Simulation summary

PbMg2Se2Te (Immm), +2.25% strain along the [001] axis, no transverse cell relaxation by HSE => calculated minimum vertical band gap 1.698 eV, hole effective mass (harmonic mean over directions) 0.146 m_0, elastic strain energy 4.062 meV/atom, uniaxial tensile stress (negative in compression) 2.212 GPa
Ca4P2BrI (R-3m) by HSE => calculated minimum vertical band gap 2.738 eV
TiSnPtSe6 (titanium tin platinum selenide) (Cm) by r2SCAN+rVV10 => calculated minimum vertical band gap 0.801 eV
Zn4HgSeTe4 (P1), under biaxial strain of +2.4% in the (001) plane by PBEsol+D3(BJ) => calculated minimum vertical band gap 0.390 eV
PdAl2F8 (palladium aluminum fluoride) (C2/m) by HSE12s (remark: doubtful: a missing or small moment may come from starting with too little spin, or none) => calculated minimum vertical band gap 3.018 eV
Zn2CdTe3 (zinc cadmium telluride) (Cmc21) by DFT-LDA => calculated minimum vertical band gap 0.752 eV
SrCu2O2 (strontium copper oxide) (I41/amd) by GW (G0W0@r2SCAN) => calculated minimum vertical band gap 2.522 eV [lab value: optical gap = 3.3 eV (tetragonal, direct, approximate)]
CCl3F3Ge (C2/m) by B3PW91 => calculated minimum vertical band gap 6.746 eV
Na5LiSbAs (R3m) by HSE => calculated minimum vertical band gap 0.629 eV
ScSeTe (P-1) by HSE => calculated minimum vertical band gap 1.439 eV, hole effective mass (harmonic mean over directions) 0.229 m_0
ScBiH2ClI3 (P3m1), with the lattice vectors of YScH2ClI3 by HSE06+D3 => calculated minimum vertical band gap 1.640 eV
SnGeS2Se2 (Cm), under biaxial strain of +2% in the (100) plane by rev-vdW-DF2 => calculated minimum vertical band gap 0.332 eV
Sb2STe2 (Cm), at 6 GPa by r2SCAN+D3(BJ) (remark: doubtful: the gap is so narrow that the bands may be crossed or inverted) => calculated minimum vertical band gap 0.357 eV
SnNb2O6 (C2/c), +1.5% biaxial strain in the (001) plane by HSE => calculated minimum vertical band gap 2.736 eV
Ga4In3P5As2 (R3m), +3% biaxial strain in (0001), no Poisson relaxation by HSE => calculated minimum vertical band gap 0.758 eV
BiAs3Se6 (P21/m), -0.75% biaxial strain in the (001) plane by B3LYP => calculated minimum vertical band gap 1.787 eV
Pb2Cd2HgSe5 (Cm) by HSE => calculated minimum vertical band gap 1.695 eV
Sc4Te3S4 (C2/m) by M06-HF => calculated minimum vertical band gap 6.549 eV
LuSbO4 (I41/a) by BEEF-vdW => calculated minimum vertical band gap 2.220 eV
Pb2TiSiO6 (P4/mmm) by HSE => calculated minimum vertical band gap 1.974 eV
K2HgSiTe4 (I-42m) by PBEsol+D3 => calculated minimum vertical band gap 0.931 eV
Li2Ga2Se3Te (C2) by HSE => calculated minimum vertical band gap 2.938 eV, hole effective mass (harmonic mean over directions) 0.456 m_0
SrPb2SnTe3S (Pm) by DFT-LDA => calculated minimum vertical band gap 0.938 eV
Na3TeF (Pm-3m), +1.5% biaxial strain in (001), no Poisson relaxation by GGA-PBEsol => calculated minimum vertical band gap 2.270 eV
BaSn2Te3 (barium tin telluride) (P-3m1), -1.2% uniaxial strain parallel to [0001] by HSE => calculated minimum vertical band gap 0.956 eV, elastic strain energy 0.652 meV/atom, uniaxial tensile stress (negative in compression) -0.472 GPa
C6H2B2Cl2Se4 (P-1), under biaxial strain of -3% in the (001) plane by HSE06+D3(BJ) => calculated minimum vertical band gap 3.841 eV
Mg2NbN3 (magnesium niobium nitride) (Cmce) by DSH => calculated minimum vertical band gap 2.710 eV
Sr3Sb2O8 (R-3m) by HSE => calculated minimum vertical band gap 4.459 eV
SnSe2 (tin selenide) (P21/c) by GW (G0W0@r2SCAN) => calculated minimum vertical band gap 2.746 eV [lab value: SnSe2 (CdI2 type (C6), P-3m1): smallest direct gap = 1.62 eV (direct transition, optical absorption)]
Hf2SnSSe5 (P3m1) by r2SCAN50 => calculated minimum vertical band gap 3.998 eV
KH2PO3S (Cm), under biaxial strain of +1% in the (001) plane by HSE06@PBE => calculated minimum vertical band gap 5.989 eV
BaSr2AlO4F (I4/mcm), -1.6% biaxial strain in the (110) plane by HSE => calculated minimum vertical band gap 6.210 eV, hole effective mass (harmonic mean over directions) 1.728 m_0, elastic strain energy 4.974 meV/atom, half-trace of the in-plane stress tensor (compression negative) -3.446 GPa